Simulation summary

transition-state theory on r2SCAN+rVV10 predicts that (cyclopentadienyl)tris(dimethylamido)hafnium adsorbed on amorphous HfO2 with 6.7 F per nm² (1.19 nm² cell, gas at 10 Pa) (remark: not checked against measurements; one patch of a glass that a learned potential made; the slab has a lower form) has a log10 of the equilibrium fractional coverage by the intact molecule, ignoring reactions (250 °C) of 0.0.